Relaxed structures from a DFT study of the reaction Al(C2H5)3* → Al(C2H5)2* + C2H5* on Al-terminated Al3Ta(110) precovered with 5.0 I per nm²

They can include metastable forms and reference structures, such as a clean host or a free molecule. Learned potentials proposed many of the starting structures, and made any amorphous part.

A slab (Al66I7Ta18), relaxed in rev-vdW-DF2 with the first 48 atoms held:
91
Lattice="10.8783 0 0 -2.7196 12.8247 0 0 0 27.5" pbc="T T F"
Al 1.36 2.138 6
Al 4.079 2.138 6
Al 6.799 2.138 6
Al 9.518 2.138 6
Al -1.36 6.412 6
Al 1.36 6.412 6
Al 4.079 6.412 6
Al 6.799 6.412 6
Al -1.36 10.687 6
Al 1.36 10.687 6
Al 4.079 10.687 6
Al 6.799 10.687 6
Al 0 0 7.36
Ta 2.72 0 7.36
Al 5.439 0 7.36
Ta 8.159 0 7.36
Ta 0 4.275 7.36
Al 2.72 4.275 7.36
Ta 5.439 4.275 7.36
Al 8.159 4.275 7.36
Al 0 8.55 7.36
Ta 2.72 8.55 7.36
Al 5.439 8.55 7.36
Ta 8.159 8.55 7.36
Al 1.36 2.138 8.72
Al 4.079 2.138 8.72
Al 6.799 2.138 8.72
Al 9.518 2.138 8.72
Al -1.36 6.412 8.72
Al 1.36 6.412 8.72
Al 4.079 6.412 8.72
Al 6.799 6.412 8.72
Al -1.36 10.687 8.72
Al 1.36 10.687 8.72
Al 4.079 10.687 8.72
Al 6.799 10.687 8.72
Ta 0 0 10.079
Al 2.72 0 10.079
Ta 5.439 0 10.079
Al 8.159 0 10.079
Al 0 4.275 10.079
Ta 2.72 4.275 10.079
Al 5.439 4.275 10.079
Ta 8.159 4.275 10.079
Ta 0 8.55 10.079
Al 2.72 8.55 10.079
Ta 5.439 8.55 10.079
Al 8.159 8.55 10.079
Al 1.36 2.13 11.429
Al 4.079 2.128 11.428
Al 6.795 2.126 11.41
Al 9.522 2.127 11.413
Al -1.355 6.409 11.424
Al 1.359 6.405 11.423
Al 4.077 6.396 11.423
Al 6.798 6.399 11.422
Al -1.361 10.692 11.446
Al 4.081 10.694 11.405
Al 6.796 10.695 11.41
Al 1.36 10.692 11.451
Ta 2.717 0.011 12.74
Ta 0 4.277 12.718
Ta 5.439 4.271 12.716
Ta 2.723 8.529 12.712
Ta 8.156 8.531 12.716
Ta 8.158 0.032 12.877
Al 0.018 0.014 12.979
Al 5.418 0.014 12.977
Al 2.719 4.287 12.993
Al 8.16 4.318 12.963
Al 5.44 8.514 13.017
Al 0.002 8.582 13.079
Al 3.96 10.569 14.03
Al 1.384 2.145 14.142
Al 4.051 2.14 14.138
Al 6.779 2.223 14.116
Al 9.539 2.227 14.12
Al -1.343 6.411 14.139
Al 1.351 6.407 14.136
Al 4.091 6.385 14.139
Al 6.781 6.388 14.139
Al 6.917 10.572 14.05
Al -1.321 10.727 14.198
Al 1.328 10.724 14.219
I 5.412 11.961 15.847
I -0.077 2.048 16.548
I 5.504 2.074 16.541
I 2.731 6.067 16.539
I 8.148 6.054 16.534
I -1.976 10.58 16.723
I 1.893 10.607 16.761
